compound & case & theory & remark & result \\
\hline
gas-phase reaction AlMeCl2(SMe2) → AlMeCl2 + Me2S & - & a collision-limit estimate on CCSD(T)//PBE0-D3(BJ) & not checked against measurements & log10 of an upper bound on the high-pressure rate constant in s⁻¹ at 200 °C 7.0; log10 of an upper bound on the high-pressure rate constant in s⁻¹ at 300 °C 8.9; log10 of an upper bound on the high-pressure rate constant in s⁻¹ at 400 °C 10.2 \\
imidazole adsorbed on amorphous SiO2 with 4.1 Si-CH3 per nm² & adsorbed as the whole molecule, 0.69 per square nanometre & RPBE-D3//r2SCAN+rVV10 & not checked against measurements; one small patch, and a learned potential made the glass & adsorption energy E$_{ads}$ (negative = exothermic) -0.66 eV \\
isolated Cu atom adsorbed on Ta(110) covered by two pseudomorphic Nb overlayers & - & r2SCAN+rVV10 & the added element's arrangement is assumed & shortest adatom–Nb bond length at the global-minimum site 2.57 Å; z$_{ad}$ − z$_{top}$(clean) at the lowest-energy site 1.91 Å; net Bader charge at the lowest-energy adsorption site -0.47 e; adatom local spin magnetic moment, magnitude, by Hirshfeld analysis at the energetically most favorable site 0.00 Bohr magnetons \\
reaction Ti(N(CH3)2)3* → Ti(N(CH3)2)2* + N(CH3)2* on N/Ti-terminated TiN(100) & - & rev-vdW-DF2 & this method puts whole depositions too far uphill & Δ$_{r}$E for separately adsorbed species 0.78 eV \\
the reaction SiF3I* → SiF2I* + F* on Si-terminated TaSi2(10-12) & - & RPBE//rev-vdW-DF2 & not checked against measurements & Δ$_{r}$E for separately adsorbed species -0.26 eV \\
amorphous In-Ga-Zn oxide (In:Ga:Zn = 2:1:2) & O atom (bonded to 1 In, 1 Ga and 1 Zn; 3.27 Å from the defect) at an O vacancy (charge +2; the missing O was bonded to 2 Ga and 1 Zn; nearest metals Zn at 2.1 Å, Ga at 2.3 Å, Ga at 2.8 Å, Zn at 3.1 Å and In at 3.1 Å) & r2SCAN meta-GGA & not checked against measurements; a learned potential made the glass; without the cell's charged background, about 0.2 eV higher per unit of positive charge; with the core hole its sign may differ & initial-state ΔBE(O 1s) vs. the O mean in the defect-free film -0.12 eV; initial-state ΔBE(O 1s) vs. the same atom without the defect 0.06 eV \\
Mo(OH)Cl$_{4}$* → MoOCl$_{4}$* + H* on the Mo/Si-terminated (110) surface of tetragonal MoSi$_{2}$ & - & harmonic transition-state theory on rev-vdW-DF2 & this method missed its lab check on barriers & log10 of the rate constant of the forward reaction in s⁻¹ at 200 °C 0.4; log10 of the rate constant of the forward reaction in s⁻¹ at 300 °C 2.6; log10 of the rate constant of the forward reaction in s⁻¹ at 400 °C 4.1; 300 °C reverse rate constant per site at unit coverages, log10(k/s⁻¹) 1.8 \\
bare Cu(111) substrate & ordered monolayer of the phosphonic acid C10H6F17O3P (R-PO(OH)2 → RPO3* + H2, R = 1H,1H,2H,2H-perfluorodecyl), molecules packed at 3.04 per nm², 1 to a cell & optB88-vdW on rev-vdW-DF2 geometries & not checked against measurements; noisy by about 0.05 eV & bare-substrate work function 5.06 eV \\
adsorbate-free Ru(0001) & surface Ru atom (bonded to 9 Ru, and to O of the adsorbate; level with the adsorbate-free surface's top heavy atom) beside the adsorbed product of the step MoO2Cl* → MoO2* + Cl* (earlier: MoO2Cl2 dissociates at its bond to Cl), 0.99 nm⁻² coverage & r2SCAN ΔSCF on r2SCAN+rVV10 geometries & its lab check passed, but had no case like this; the product may have lower forms & Ru 3d5/2 core-level binding energy relative to E$_{F}$ (calibrated against one experimental peak) 280.00 eV; Ru 3d5/2 core-level shift with respect to the substrate line 0.01 eV; ΔBE_initial(Ru 3d5/2) vs. substrate peak 0.06 eV; ΔBE_final(Ru 3d5/2) vs. substrate peak -0.05 eV \\
amorphous Ta2O5 with 4.7 OH per nm² & reaction [C6H6N]* + Ru(tmm)(CO)3 → [C6H6N]Ru(tmm)(CO)2* + CO (Ru(tmm)(CO)3 = tricarbonyl(trimethylenemethane)ruthenium) at a full inhibitor layer of aniline (bound by aniline + OH* → C6H6N* + H2O; 3.9 per nm²), less one molecule per cell,, 1.27 nm² cell & r2SCAN+rVV10 & not checked against measurements; from a constrained structure, not a true saddle; one patch of a glass that a learned potential made; the slab has a lower form & saddle-point energy relative to the isolated reactants 1.72 eV; reaction barrier from the adsorbed state 2.35 eV \\
amorphous InGaZnO4 & O atom (neighbours Ga at 1.84 Å (which has 4 O), Ga at 1.87 Å (5 O), In at 2.09 Å (5 O); 2.75 Å from the defect) at an O vacancy holding one H (charge +1; as H on metal; the missing O was bonded to 1 In, 1 Ga and 1 Zn; nearest metals Ga at 2.0 Å, In at 2.3 Å, Zn at 2.5 Å, Ga at 2.8 Å and Ga at 3.2 Å) & LAK ΔSCF on r2SCAN geometries & not checked against measurements; a learned potential made the glass; without the cell's charged background, about 0.2 eV higher per unit of positive charge & ΔBE(O 1s) relative to the O mean in the defect-free film 0.35 eV \\
tricarbonyl(2,3-dimethylbutadiene)ruthenium adsorbed on 4H-SiC(0001), with one OH on each top Si atom & adsorbed as the whole molecule, 1.02 per square nanometre & HSE06-D3//r2SCAN+rVV10 & not checked against measurements; an idealized termination & adsorption energy E$_{ads}$ (negative = exothermic) -0.63 eV \\
SiMe3(OH) adsorbed on bare CoSi2(111), ending in a Si-Co-Si trilayer & adsorbed as the whole molecule, 0.91 per square nanometre & r2SCAN+rVV10 & - & shortest bond length between an O atom of the adsorbate and an Si atom of the surface 1.87 Å; largest-magnitude change in Si-O bond length on adsorption (signed) 0.089 Å; largest-magnitude change in O-H bond length on adsorption (signed) 0.022 Å; largest-magnitude change in Si-C bond length on adsorption (signed) -0.019 Å \\
Ce-doped t-ZrO$_{2}$ (P42/nmc, 6.25% Ce on cation sites) & 0% biaxial strain relative to the polar phase's (111) plane, lowest-energy orientation for this phase, one Zr$_{30}$Ce$_{2}$O$_{64}$ SQS cell & r2SCAN+rVV10 & this method missed its lab check & mean static dielectric constant at fixed strain 48.0; zero-frequency out-of-plane permittivity, strain-clamped, with the fourfold axis roughly 55° from the film normal 48.3; lowest principal static κ at fixed strain 19.4; ε$_{2}$^S (static, ε$_{1}$^S ≤ ε$_{2}$^S ≤ ε$_{3}$^S, principal values) 60.4; maximum principal static dielectric constant, strain-clamped 64.1 \\
the reaction MoO2I2(g) + H2O(g) → Mo(s) + 3/2 O2(g) + 2 HI(g) & - & rev-vdW-DF2 & this method missed its lab check, putting depositions too far uphill & electronic contribution to the reaction energy 7.85 eV; Gibbs reaction energy at 200 °C, all gases at 1 bar each 6.70 eV; Gibbs reaction energy at 300 °C, all gases at 1 bar each 6.52 eV; Gibbs reaction energy at 400 °C, all gases at 1 bar each 6.33 eV \\
C$_{2}$H$_{2}$ adsorbed at the Si-terminated (011) face of MnP-structured RhSi, with axes b < a < c & - & RPBE//rev-vdW-DF2 & the same calculation in rev-vdW-DF2 missed its lab check & E$_{ads}$ (negative if bound) -1.62 eV; ΔE$_{form}$ (ref. CH$_{4}$(g) and H$_{2}$(g)) 2.92 eV \\